Simulation summary

ωB97X-D3(BJ) predicts that gaseous IrCp(C4H6)⁻ (doublet, rearranged, anion of: (butadiene)(cyclopentadienyl)iridium) (remark: the ion is at best metastable) has a minimum internuclear distance r_min(Ir–C) of 2.062 Å. transition-state theory on r2SCAN+rVV10 predicts that one Xe atom in porous organosilica glass (SiCOH) with Me/Si = 2/3 (simulation cell: Si27C18O45H54) (at the bottleneck of one simulation cell, centered 2.54 Å from the nearest atom of the unperturbed glass, shortest guest–host contact Xe···H 2.84 Å) (remark: not checked against measurements; the glass is a bond-switching model; uncertain by an order of magnitude or more; a real film may be far more permeable) has a log10 of that cell's dilute-gas permeability in mol/(m s Pa) at 25 °C of -12.8, a log10 of that cell's dilute-gas permeability in mol/(m s Pa) at 200 °C of -13.1 and a log10 of that cell's dilute-gas permeability in mol/(m s Pa) at 400 °C of -13.2. r2SCAN ΔSCF on r2SCAN+rVV10 geometries predicts that an O atom (bonded to C, and to Al of the surface; one of 2 alike) of intact adsorbed Mo(CO)6 on clean NiAl(110) surface (1.08 nm⁻² coverage) (remark: its lab check passed, but had no case like this; at best metastable, as a reacted form is lower) has an EB(O 1s) (EF = 0, calibrated to one experimental line) of 531.67 eV. RPBE//r2SCAN+rVV10 gives the etch step (*Si)(*SiH)2SiH + F2(g) → (*SiH)2SiHF + *SiF (F2 breaking the Si-Si back bond) on H-covered Si(110) with one adatom bound to each topmost Si (lateral cell size: 1.25 nm²) (remark: not checked against measurements) a relative energy of the product (separated reactants = 0) of -6.41 eV. r2SCAN on HSE06 geometries predicts that the Fe–vacancy complex (Fe_Ga–Vac_N) in hexagonal GaN (charge +2, spin 2, about Cs symmetry, nucleus: Ga with 4 N at 1.92 to 1.95 Å, 3.24 Å from the atom with the most spin) (remark: the sign means little, as η is near 1) has an e²qQ/h for ⁶⁹Ga of 6.40 MHz. HSE06 ΔSCF on r2SCAN+rVV10 geometries predicts that a C atom (in C9H21O3Ti; bonded to 3 H and C; one of 6 alike) of the adsorbed product of the step O-H* + Ti(OiPr)4 → O-Ti(OiPr)3* + iPrOH on (0001)-oriented α-Al2O3 with its surface hydroxylated to 15.3 bridging OH per nm² (0.73 nm⁻² coverage) (remark: not checked against measurements; the product may have lower forms) has a core-level C 1s binding-energy shift (relative to C bonded to 3 H and C in gaseous Ti(OiPr)4) of -1.24 eV. r2SCAN+rVV10 gives TiO2 with a rutile-type crystal structure ((110) film clamped to the lattice of WO2, space group Imma, the ideal rutile cell's axes a ≤ b) (remark: not checked against measurements) a lattice parameter along the a axis of 4.763 Å, a lattice parameter b of 4.763 Å, a c-axis length of 2.772 Å, a formula unit volume Vfu of 31.39 Å³ and a maximum deviation from 90° of the angles between lattice vectors of 3.0 °. HSE06 predicts that interstitial Pt in zinc-blende SiGe (F-43m) (an ordered alloy, in the lowest form on its migration path) (remark: not checked against measurements) has a lowest eigenvalue of the elastic dipole tensor in charge state 0 (positive for lattice expansion) of 7.6 eV, a second-largest principal component of the elastic dipole tensor for charge state 0 (positive if the defect expands the lattice) of 8.2 eV and a largest eigenvalue of the defect force-dipole tensor at charge 0 (positive when the defect expands the lattice) of 8.2 eV. HSE06 on r2SCAN geometries gives an H atom (neighbours In at 1.75 Å (which has 4 O); nearest O at 2.77 and 2.84 Å) at interstitial H (charge -1; as H on metal; nearest metals In at 1.7 Å, Ga at 2.8 Å, Ga at 3.5 Å and Zn at 3.7 Å) in a-InGaZnO4 at a low density of 4.75 g/cm³ (remark: such values missed their lab check, which had only other elements; a learned potential made the glass; usually not the lowest form at this charge) an electric quadrupole coupling constant C_Q of the ²H nucleus of 0.055 MHz and an asymmetry parameter η of the electric field gradient tensor of 0.06. rev-vdW-DF2 gives the sublimation Ti2(C6H12O2)2(dmae)4(s) → Ti2(C6H12O2)2(dmae)4(g) (C6H12O2 has SMILES CC(C)([O-])C(C)(C)[O-]) (molecular crystal, space group P-1, 1 formula unit per primitive cell) (remark: this method missed its lab check on differences between like compounds; this functional's sublimation energies depend on the pseudopotentials) a sublimation energy excluding zero-point and thermal contributions of 178.7 kJ/mol, a ΔH_sub(298 K) estimated as ΔE_static − 2RT of 173.7 kJ/mol, a cohesive energy of the crystal relative to unrelaxed molecules of 182.9 kJ/mol and a monomer relaxation energy E(optimized) − E(crystal geometry) of -4.2 kJ/mol. rev-vdW-DF2 gives SiFI/Mo3Si(110) (Si-terminated) a total net Bader charge summed over the adsorbate atoms of -0.19 e, an adsorption-induced work function shift Δφ for a surface area of 1.35 nm² per adsorbate of 0.16 eV and a largest harmonic frequency of the adsorbed species of 822 cm-1. PBE0-D3(BJ) on r2SCAN+rVV10 geometries predicts that one HCl molecule in amorphous SiO2 (OH/Si = 1/6, modeled as Si36O75H6) (at the bottleneck of one simulation cell, centered 0.51 Å from the nearest atom of the unperturbed glass, shortest guest–host contact H···O 1.60 Å) (remark: not checked against measurements; the glass is a bond-switching model; the top is approximate, as no saddle converged) has a percolation barrier for permeation through the glass, measured from the free gas of 0.79 eV and an overall diffusion barrier along the optimal minimum-energy path (MEP) through the glass, referenced to the lowest-energy site of 1.18 eV. transition-state theory on optB88-vdW//r2SCAN+rVV10 gives the reaction O-H* + Ru(EtCp)2 → O-Ru(EtCp)* + EtCpH (Ru(EtCp)2 = bis(ethylcyclopentadienyl)ruthenium) at a full inhibitor layer of methanesulfonic acid (bound by MeSO3H + OH* → CH3SO3* + H2O; 3.4 per nm²) on a-SiO2 with an OH site density of 4.1 sites/nm² (1.45 nm² periodic slab, gas held at 10 Pa) (remark: not checked against measurements; a spectator ligand has slipped on or left its metal; one patch of a glass that a learned potential made; the slab has a lower form; with estimated vibrations) an Arrhenius activation energy referenced to the adsorbed state at 250 °C of 3.28 eV, a log10 of the forward rate constant from the adsorbed state (s⁻¹) at 250 °C of -20.6 and a log10 of the reactive sticking probability at 250 °C of -31.1. HSE06 (relaxed in HSE06) gives the Cl_O defect in a-In-Ga-O (In/Ga = 1/1) (O site originally coordinated by Ga (1.83 Å) and two In (2.09 and 2.10 Å)) (remark: a learned potential made the glass; not checked against measurements; one site in one model; the ion has left its site, so it's more like an interstitial near a neutral vacancy) a transition level (+1/−1) below Ec of -0.36 eV. transition-state theory on rev-vdW-DF2//r2SCAN+rVV10 gives the reaction C5H14NSi* + NH3 → SiMe3(NMe2) + NH2* at a full inhibitor layer of (dimethylamino)trimethylsilane (bound by SiMe3(NMe2) → SiC5H14N* + ½ H2; 2.0 per nm²) on bare W(110) slab (1.48 nm² periodic slab, gas held at 10 Pa) (remark: r2SCAN+rVV10 missed its lab check on layers' densities and losses) a log10 kr (reverse reaction, kr in s⁻¹) at 250 °C of -2.4, an Ea,des of the gaseous product at 250 °C (Arrhenius) of 0.69 eV, a log10 of the desorption rate constant of the gaseous product in s⁻¹ at 250 °C of 12.1 and a log10 of the reactive sticking probability at 250 °C of -11.6. r2SCAN+rVV10 gives a freestanding ZrO2 membrane with (010) faces and 4 cation layers, derived from the polar oIII polymorph (Pca2_1) (polar axis along c, clean surfaces) (remark: not checked against measurements) a layer-averaged cation Bader charge (cation layer 1 from the surface, mean of top and bottom) of 2.58 e and a layer-averaged cation Bader charge (cation layer 2 from the surface, mean of top and bottom) of 2.67 e. scalar-relativistic CCSD(T) gives an isolated pair of neutral P and Sb atoms (lowest electronic state found, relative to the separate atoms) (remark: not checked against measurements) an interaction energy at a separation of 0.25 Å of 8130.9 eV, an interaction energy at a separation of 0.3 Å of 5429.4 eV, an interaction energy at a separation of 0.35 Å of 3750.1 eV, an interaction energy at a separation of 0.45 Å of 1907.4 eV, an interaction energy at a separation of 0.5 Å of 1418.6 eV and an interaction energy at a separation of 0.6 Å of 840.3 eV. r²SCAN gives w-GaN:La with La at 8.33% of cation sites ((0001) growth plane, 0% biaxial strain, one quasi-random Ga44La4N48 simulation cell, free of domain walls) (remark: not checked against measurements) a second-order elastic constant C11 of 302 GPa, a second-order elastic constant C12 of 127 GPa, a second-order elastic constant C13 of 101 GPa, a second-order elastic constant C33 of 333 GPa and a second-order elastic constant C44 of 80 GPa. HSE06 on r2SCAN geometries predicts that an H atom (neighbours Zn at 1.89 Å (which has 5 O), Zn at 2.18 Å (4 O); nearest O at 2.19 and 2.48 Å) with the most spin in its sphere at interstitial H (charge 0; as H on metal; nearest metals Zn at 1.9 Å, Zn at 2.2 Å, Zn at 2.7 Å, Zn at 2.7 Å and Zn at 2.9 Å) in amorphous In-Zn-O with In:Zn = 1:3 (remark: a learned potential made the glass; this form is never the stable one in HSE06) has a l = 0 component of the spin population in the atom's PAW augmentation sphere of 0.294 electrons. r2SCAN+rVV10 on rescaled rev-vdW-DF2 geometries predicts that subsurface interstitial O under the Ni-terminated δ-Ni2Si(100) surface (axes b < a < c, the most weakly bound atom of an adsorbed layer of 9.6 O atoms/nm² (5 per cell), with the others left on the surface, most stable site 2.15 to 4.3 Å deep) (remark: the same calculation in rev-vdW-DF2 missed its lab check on pure metals; reference state: metastable, as a structure with another adatom moved lies lower) has an energy with respect to surface-adsorbed O of 1.96 eV. HSE06 ΔSCF on r2SCAN geometries predicts that N on S's site next to a vacancy of S in 2H-WS2 (P63/mmc) (2H polytype, at the measured lattice, charge +1, atom: W with 1 N at 1.94 Å and 4 S at 2.37 to 2.38 Å, 1.9 Å from the defect) (remark: such values missed their lab check, which had only other elements) has a ΔBE(W 4f) vs. defect-free bulk of 0.71 eV. PBE0-D3(BJ)//ωB97X-D3(BJ) predicts that the gas-phase dissociative ionization e⁻ + Me2NNH2 → CH3NNH2⁺ + CH3 + 2 e⁻ (parent molecule: 1,1-dimethylhydrazine) has a 0 K thermochemical threshold energy of 9.64 eV. ωB97M-V/SMD//B3LYP-D4 gives Si–N bond rupture upon HF attack on the silicon nitride model compound Si(NH2)2F-NHSiH3 in aqueous media (1 M etchant, 3 more waters treated explicitly, associative channel) (remark: this method missed its lab check) an electronic energy of the product complex relative to the isolated reactants of -188.1 kJ/mol. LDA predicts that a (001) superlattice of rutile TiO2 and HfO2 (2 and 1 cation planes in turn, stress-free, space group P42/mnm, the ideal rutile cell's axes a ≤ b) (remark: not checked against measurements; the rutile cell can't hold a distortion that may lower it; functionals give different space groups) has a lattice parameter along the a axis of 4.632 Å, a lattice parameter b of 4.632 Å, a c-axis length of 3.012 Å and a formula unit volume Vfu of 32.31 Å³.